At the r²SCAN level, a (001) slab of MgGeO2 (space group Pnma) (film thickness 5.0 Å) shows an average distance from each atom to its closest neighbor of 1.877 Å, a distance between the top and bottom atomic planes of the slab of 3.768 Å and a smallest interatomic separation of 1.825 Å.
According to GGA-PBEsol, a (0001) slab of intermetallic Ru3Ga (space group P63/mmc) (film thickness 6.5 Å) has an average distance from each atom to its closest neighbor of 2.599 Å, a distance between the top and bottom atomic planes of the slab of 4.764 Å and a smallest interatomic separation of 2.572 Å.
According to LDA, a (11-20) slab of InAlPSb (space group R3m) (film thickness 6.3 Å) has an average distance from each atom to its closest neighbor of 2.485 Å, a distance between the top and bottom atomic planes of the slab of 5.136 Å and a smallest interatomic separation of 2.346 Å.
At the r²SCAN level, a (0001) slab of alpha-Ga2O3 (film thickness 6.7 Å) shows an average distance from each atom to its closest neighbor of 1.865 Å, a distance between the top and bottom atomic planes of the slab of 4.558 Å and a smallest interatomic separation of 1.779 Å.
According to GGA-PBE, a (010) slab of LaYO3 (lanthanum yttrium oxide) (space group P21/m) (film thickness 5.7 Å) has an average distance from each atom to its closest neighbor of 2.202 Å, a distance between the top and bottom atomic planes of the slab of 4.208 Å and a smallest interatomic separation of 2.142 Å.
At the r²SCAN+rVV10 level, a two-dimensional structure of CdCl2-type CoCl2 (3-layer) shows an average distance from each atom to its closest neighbor of 2.426 Å, an out-of-plane distance between the outermost atoms of 14.14 Å and an average interlayer spacing of 5.740 Å.
At the GGA-PBE level, a (110) slab of Fe3Si (iron silicide) (space group Fm-3m) (film thickness 5.9 Å) shows an average distance from each atom to its closest neighbor of 2.411 Å, a distance between the top and bottom atomic planes of the slab of 4.003 Å and a smallest interatomic separation of 2.403 Å.
At the PBE+D3(BJ) level, a sheet of In4Se3S (space group Pmn21) (2 layers) shows an average distance from each atom to its closest neighbor of 2.615 Å, an out-of-plane distance between the outermost atoms of 13.76 Å and an average interlayer spacing of 8.336 Å.
According to rev-vdW-DF2, a two-dimensional structure of tungstenite (WS2) (space group P63/mmc) (4-layer) has an average distance from each atom to its closest neighbor of 2.417 Å, an out-of-plane distance between the outermost atoms of 21.83 Å and an average interlayer spacing of 6.226 Å.
According to GGA-PBE, a (11-20) slab of Ga2NP (space group R3m) (film thickness 3.6 Å) has an average distance from each atom to its closest neighbor of 1.978 Å, a distance between the top and bottom atomic planes of the slab of 2.669 Å and a smallest interatomic separation of 1.863 Å.
At the GGA-PBE level, a (100) slab of ordered Ga0.5Al0.5 (space group Aem2) (film thickness 13.7 Å) shows an average distance from each atom to its closest neighbor of 2.574 Å, a distance between the top and bottom atomic planes of the slab of 11.66 Å and a smallest interatomic separation of 2.554 Å.
At the r²SCAN level, a (010) slab of ordered In0.5Al0.5N (space group Cm) (film thickness 8.3 Å) shows an average distance from each atom to its closest neighbor of 1.916 Å, a distance between the top and bottom atomic planes of the slab of 6.950 Å and a smallest interatomic separation of 1.797 Å.
According to LDA, a (010) slab of intermetallic TiTaNbMo3 (space group Cmm2) (film thickness 6.8 Å) has an average distance from each atom to its closest neighbor of 2.675 Å, a distance between the top and bottom atomic planes of the slab of 4.647 Å and a smallest interatomic separation of 2.659 Å.
According to GGA-PBEsol, a (10-10) slab of ordered Mg0.5Zn0.5O (space group R-3m) (film thickness 4.3 Å) has an average distance from each atom to its closest neighbor of 1.894 Å, a distance between the top and bottom atomic planes of the slab of 4.442 Å and a smallest interatomic separation of 1.764 Å.
At the r²SCAN level, the (110) surface of chalcopyrite CuAlS2 (space group I-42d) (3.7 Å film) shows an average distance from each atom to its closest neighbor of 2.204 Å, a distance between the top and bottom atomic planes of the slab of 2.661 Å and a smallest interatomic separation of 2.196 Å.
According to GGA-PBEsol, a (11-20) slab of InGa2Sb3 (indium gallium antimonide) (space group P3m1) (film thickness 4.4 Å) has an average distance from each atom to its closest neighbor of 2.642 Å, a distance between the top and bottom atomic planes of the slab of 3.087 Å and a smallest interatomic separation of 2.605 Å.
According to GGA-PBEsol, a (100) slab of ordered AlP0.2As0.8 (space group I-4m2) (film thickness 4.0 Å) has an average distance from each atom to its closest neighbor of 2.372 Å, a distance between the top and bottom atomic planes of the slab of 2.827 Å and a smallest interatomic separation of 2.294 Å.
According to PBE+D3(BJ), a two-dimensional structure of TiSnS4 (titanium tin sulfide) (space group P2/m) (2-layer) has an average distance from each atom to its closest neighbor of 2.464 Å, an out-of-plane distance between the outermost atoms of 8.590 Å and an average interlayer spacing of 5.665 Å.
At the GGA-PBE level, a (010) slab of YF3 (yttrium fluoride) (space group Pnma) (film thickness 6.9 Å) shows an average distance from each atom to its closest neighbor of 2.220 Å, a distance between the top and bottom atomic planes of the slab of 5.913 Å and a smallest interatomic separation of 2.184 Å.
At the GGA-PBE level, a (0001) slab of hexagonal GeO2 (film thickness 7.7 Å) shows an average distance from each atom to its closest neighbor of 1.771 Å, a distance between the top and bottom atomic planes of the slab of 5.624 Å and a smallest interatomic separation of 1.742 Å.
At the GGA-PBEsol level, a (10-10) slab of hcp Al (space group P63/mmc) (film thickness 7.4 Å) shows an average distance from each atom to its closest neighbor of 2.824 Å, a distance between the top and bottom atomic planes of the slab of 5.682 Å and a smallest interatomic separation of 2.820 Å.
At the GGA-PBEsol level, the (110) surface of WP (space group I41md) (5.7 Å film) shows an average distance from each atom to its closest neighbor of 2.376 Å, a distance between the top and bottom atomic planes of the slab of 4.664 Å and a smallest interatomic separation of 2.275 Å.
At the GGA-PBEsol level, a (001) slab of intermetallic CoCu (space group P2/m) (film thickness 12.1 Å) shows an average distance from each atom to its closest neighbor of 2.406 Å, a distance between the top and bottom atomic planes of the slab of 10.26 Å and a smallest interatomic separation of 2.362 Å.
At the PBE+D3(BJ) level, a two-dimensional structure of Sb2SeTe2 (space group R3m) (1L nanosheet) shows an average distance from each atom to its closest neighbor of 2.947 Å, an out-of-plane distance between the outermost atoms of 7.285 Å and an a-axis length of 4.158 Å.
At the GGA-PBE level, a (010) slab of ordered InP0.6As0.4 (space group Cm) (film thickness 8.6 Å) shows an average distance from each atom to its closest neighbor of 2.578 Å, a distance between the top and bottom atomic planes of the slab of 7.100 Å and a smallest interatomic separation of 2.548 Å.
According to GGA-PBEsol, a (010) slab of LiCo2GaO4 (lithium cobalt gallium oxide) (space group C2/m) (film thickness 4.2 Å) has an average distance from each atom to its closest neighbor of 1.815 Å, a distance between the top and bottom atomic planes of the slab of 2.957 Å and a smallest interatomic separation of 1.644 Å.
According to GGA-PBE, the (001) surface of HfZrO4 (space group P21) (15.9 Å film) (remark: doubtful: the cells may differ in a second way, such as a distortion that only some of them made, so their differences needn't come from the stated change) has an average distance from each atom to its closest neighbor of 2.030 Å and a distance between the top and bottom atomic planes of the slab of 15.67 Å.
According to r²SCAN, the (11-20) surface of wurtzite HgSe (space group P63mc) (8.9 Å film) has an average distance from each atom to its closest neighbor of 2.584 Å, a distance between the top and bottom atomic planes of the slab of 6.984 Å and a smallest interatomic separation of 2.581 Å.
At the GGA-PBE level, a (11-20) slab of ordered Mg0.5Zn0.5Se (space group P3m1) (film thickness 10.4 Å) shows an average distance from each atom to its closest neighbor of 2.483 Å, a distance between the top and bottom atomic planes of the slab of 8.816 Å and a smallest interatomic separation of 2.400 Å.
At the GGA-PBEsol level, the (11-20) surface of wurtzite CdTe (space group P63mc) (9.2 Å film) shows an average distance from each atom to its closest neighbor of 2.760 Å, a distance between the top and bottom atomic planes of the slab of 7.299 Å and a smallest interatomic separation of 2.742 Å.
According to GGA-PBEsol, a (11-20) slab of ordered Cd0.2Hg0.8S (space group R3m) (film thickness 4.1 Å) has an average distance from each atom to its closest neighbor of 2.450 Å, a distance between the top and bottom atomic planes of the slab of 2.465 Å and a smallest interatomic separation of 2.446 Å.
At the GGA-PBE level, a (001) slab of rutile TiO2 (film thickness 7.4 Å) shows an average distance from each atom to its closest neighbor of 1.881 Å, a distance between the top and bottom atomic planes of the slab of 5.956 Å and a smallest interatomic separation of 1.811 Å.